Calculated properties

aqueous cleavage of the In-O bond of In(OH)2(H2O)-OSi(OH)3 (a cluster model of a silicate of In) by water, hydrolysis pathway, in pure water, 3 extra water molecules treated explicitly / ωB97M-V/C-PCM//B3LYP-D4 (remark: this method missed its lab check; the metal has fewer neighbors than in many solids, so may react far more easily than its film; the metal may hold too few waters; ωB97M-V's barriers on metals are below measured ones; forms with a further bridge, which can be much lower, were left out) / Gibbs energy of activation at 25 °C taken as the largest increase from the reactants or any preceding minimum 30.3 kJ/mol / per-bond log10 TST rate (rate in s⁻¹) in water alone at T = 25 °C 7.5
PBr + H⁺ + 2e⁻ channel in the electron ionization of gas-phase PHBr / r2SCAN-D4//ωB97X-D3(BJ) (remark: not checked against measurements) / thermochemical reaction threshold ΔE(0 K) 16.60 eV
Se-substitutional Mn in freestanding ML 2H-WSe2 / dielectric-dependent range-separated hybrid r2SCAN / lowest-energy charge state for a mid-gap Fermi level 0.00 e / q_max (stable charge states) 1 e / lowest stable charge state -1 e
amorphous In-Ga-Zn-O (In:Ga:Zn = 4:2:3), In atom (bonded to 5 O; to 6 O without the defect; 3.09 Å from the defect) at an O vacancy holding two H (charge 0; as two H on metals; the missing O was bonded to 2 In and 2 Ga; nearest metals Ga at 1.7 Å, Ga at 2.2 Å, In at 2.4 Å, In at 2.4 Å and Zn at 3.6 Å) / r2SCAN (remark: not checked against measurements; a learned potential made the glass; with the core hole its sign may differ) / In 1s BE shift (initial state only) vs. mean In BE of the defect-free film 0.04 eV / ΔEB(In 1s, initial state) with respect to the same site in the defect-free cell 0.03 eV
gaseous Ga(O2CH)2, name: bis(formato)gallium / binary-encounter-Bethe (BEB) theory on Hartree-Fock orbitals with an ωB97M-V threshold (remark: not checked against measurements) / total electron impact ionisation cross-section at 70 eV 10.7 Å² / total electron impact ionisation cross-section at 100 eV 11.1 Å² / total electron impact ionisation cross-section at 200 eV 9.73 Å² / total electron impact ionisation cross-section at 500 eV 6.29 Å² / total electron impact ionisation cross-section at 1000 eV 4.00 Å²
aqueous half-reaction [Cu(C2H8N2)(H2O)3]²⁺ + e⁻ ⇌ [Cu(C2H8N2)(H2O)]⁺ + 2 H2O, ligand, in any protonation state: ethylenediamine / ωB97M-V/C-PCM//B3LYP-D4 with no outer waters and a literature proton hydration energy (remark: the same calculation in ωB97M-V/SMD missed its lab check) / standard half-cell reduction potential versus SHE 0.52 V
orthorhombic palladium monosilicide [Pnma, no. 62], substitutional Pd on the Si sublattice paired with a single Si vacancy / RPBE (remark: the same calculation in r2SCAN missed its lab check on diffusion in compounds) / effective energy of formation of the defect at 300 °C, stoichiometric crystal 2.50 eV
cubic iridium [Fm-3m, no. 225], Ag diffusion by exchange with a vacancy, replacing iridium, with an iridium-site vacancy as its partner / r2SCAN / Bader charge of Ag in the lowest-energy configuration 0.19 e / magnetic moment of Ag in the lowest-energy state 0.0 μ_B / defect-induced volume change upon relaxation, lowest-energy state -2.8 Å³ / minimum Ag-Ir distance in the ground state 2.71 angstrom
As replacing one Ni atom in the topmost atomic layer of the Ni-terminated (100) surface of δ-Ni2Si, lattice parameters b < a < c / BEEF-vdW on rescaled rev-vdW-DF2 geometries (remark: the same calculation in rev-vdW-DF2 missed its lab check on pure metals; metastable, as the impurity lies lower away from the site) / segregation energy ΔE_seg referenced to a like site 4.4 Å beneath the surface (negative values favour this site) -2.98 eV
amorphous TiO2 with 4.1 OH per nm², reaction O-H* + HfCpCl3 → O-HfCl3* + CpH (HfCpCl3 = trichloro(cyclopentadienyl)hafnium), 1.46 nm² cell / ωB97M-V//r2SCAN+rVV10 (remark: r2SCAN+rVV10 missed its lab check on barriers; one patch of a glass that a learned potential made) / activation barrier from the adsorbed state 1.50 eV / saddle-point energy relative to the isolated reactants -0.44 eV
β-Si3N4 [P63/m], interstitial O, charge -1, spin 1/2, about Cs symmetry, nucleus: N with 3 Si at 1.73 to 1.74 Å, 2.94 Å from the atom with the most spin, mean of 2 alike / DD-PBE0 on HSE06 geometries (remark: this charge is never the stable one) / ¹⁴N isotropic hyperfine coupling constant -1.09 MHz / ¹⁴N dipolar HFCC A_dip (A∥ = A_iso + 2A_dip) 0.19 MHz / e²Qq/h (¹⁴N) -2.54 MHz / Voronoi spin population of the atom 0.000 electrons
WSi2 [I4/mmm], free-standing 0.57 nm diameter [100] nanowire, 6 atoms per repeat, as W2Si4, 300 K, current along the wire / r2SCAN (remark: not checked against measurements; partly reconstructed from the ideal cut; gapped, so only thermal carriers conduct and the value is very unsure) / ballistic conductance 0.541 G₀ / area-normalized ballistic conductance 0.167 ×10¹⁵ S/m² / bulk-normalized ballistic conductance per area 1.30 / σ/σ_bulk in the constant relaxation time approximation with τ = τ_bulk 0.663
cubic copper [Fm-3m, no. 225], cobalt on the copper sublattice at the γus configuration for (110) slip by 1/2[1-10] / RPBE on r2SCAN geometries (remark: not checked against measurements) / segregation energy at the site closest to the fault plane (negative = bound) 0.093 eV / E_seg at the most stable site near the fault, negative for binding 0.008 eV
Al-substituted rutile TiO2 (8-f.u. supercell, 2 Al_Ti, 1 oxygen vacancy), coherent epitaxial (100) film on RuO2, most stable of the arrangements tested, P1 structure, in the ideal rutile frame / PBEsol (remark: not checked against measurements; functionals give different space groups) / a-axis length 4.481 angstrom / unit-cell dimension b 4.467 angstrom / length of lattice vector c 3.094 angstrom / volume per formula unit 30.95 Å³ / maximum angular distortion of the unit cell from 90° 1.8 °
amorphous indium zinc oxide with an atomic In:Zn ratio of 1:1, O atom (of a hydroxyl; neighbours Zn at 2.02 Å (which has 4 O), In at 2.21 Å (6 O), Zn at 2.27 Å (5 O); H at 0.990 Å; 0.99 Å from the defect) at interstitial H (charge +1; as a hydroxyl; nearest metals Zn at 2.4 Å, In at 2.5 Å, Zn at 2.6 Å, In at 2.6 Å and In at 2.7 Å) / LAK on r2SCAN geometries (remark: such values missed their lab check; a learned potential made the glass; the sign means little, as η is near 1) / ¹⁷O quadrupolar coupling constant C_Q -4.67 MHz / asymmetry ηQ of the quadrupole coupling tensor 0.95
an isolated pair of neutral Se and Mo atoms, lowest electronic state found, relative to the separate atoms / scalar-relativistic PBE0 (remark: not checked against measurements) / interatomic potential energy U(r) at r = 0.3 Å 8975.9 eV / interatomic potential energy U(r) at r = 0.35 Å 5998.5 eV / interatomic potential energy U(r) at r = 0.4 Å 4170.3 eV / interatomic potential energy U(r) at r = 0.45 Å 3026.6 eV / interatomic potential energy U(r) at r = 0.5 Å 2196.8 eV / interatomic potential energy U(r) at r = 0.6 Å 1163.7 eV
amorphous In-Zn oxide (In:Zn = 1:5), O atom (bonded to 4 Zn; 3.52 Å from the defect) at an O vacancy (charge +2; the missing O was bonded to 4 Zn; nearest metals Zn at 2.0 Å, Zn at 2.4 Å, Zn at 2.4 Å, Zn at 2.5 Å and Zn at 3.2 Å) / HSE06 on r2SCAN geometries (remark: such values missed their lab check; a learned potential made the glass; includes a lasting rearrangement of the glass) / ¹⁷O quadrupolar coupling constant C_Q -2.50 MHz
cubic sodium chloride [Fm-3m, no. 225], mode I cleavage on (111), cleavage between adjacent Na and Cl planes spaced 1.62 Å apart / r2SCAN (remark: not checked against measurements; may depend on the slab's thickness) / relaxed work of separation W_sep in the 1×1 surface cell (both surfaces combined) 3.52 J/m² / unrelaxed work of separation (both surfaces combined) 3.74 J/m² / rigid decohesion energy per bond crossing the cleavage plane 1.06 eV
Ge(100)-(2×1), with one H on each dimer atom, reaction Ge2H6 → GeH3* + GeH3*, 1.28 nm² cell, gas at 10 Pa / transition-state theory on HSE06-D3(BJ)//r2SCAN+rVV10 (remark: r2SCAN+rVV10 missed its lab check on sticking probabilities; with estimated vibrations) / log10 of the rate constant from the adsorbed state in s⁻¹ at 250 °C -12.8
the asymmetric 50.1° grain boundary (2 -3 0)/(-2 8 -7) (Σ39) in bcc W / RPBE (remark: not checked against measurements) / γGB 2.52 J/m²
electron-impact dissociative attachment of NbF2 gas forming NbF and F⁻ / CCSD(T)//ωB97X-D3(BJ) (remark: not checked against measurements) / thermochemical reaction threshold ΔE(0 K) 3.37 eV
4H-SiC [P63mc], B on C's site next to interstitial F, 4H polytype, charge 0, Cs symmetry, local vibrational mode: the highest of 2, shared by the defect's B and F / PBEsol at r2SCAN's lattice (remark: may lie within the host's longitudinal optical band) / vibrational frequency in the harmonic approximation 991 cm⁻¹
Cl atom elimination from MoCl5(AsH3) upon gas-phase electron capture to leave the MoCl4(AsH3)⁻ anion / ωB97M-V//ωB97X-D3(BJ) (remark: not checked against measurements; far from the other functionals) / thermochemical reaction threshold ΔE(0 K) -1.33 eV
tetragonal molybdenum disilicide [I4/mmm, no. 139], Pt dissolved, Δμi ≤ 0 and vacancy E_f ≥ 0 as the only bounds on the rich limits, no limits from other compounds / RPBE on r2SCAN geometries (remark: the same calculation in r2SCAN missed its lab check; may not be converged with the cell's size; this route is in doubt) / activation energy for Mo-vacancy-mediated diffusion at equilibrium under Mo-rich conditions, referenced to the most stable site 9.64 eV / Q (V_Si mechanism, equilibrium, Mo-rich, from the most stable site) 2.04 eV / Q (V_Mo mechanism, equilibrium, Si-rich, from the most stable site) 7.69 eV / activation energy for Si-vacancy-mediated diffusion at equilibrium under Si-rich conditions, referenced to the most stable site 4.22 eV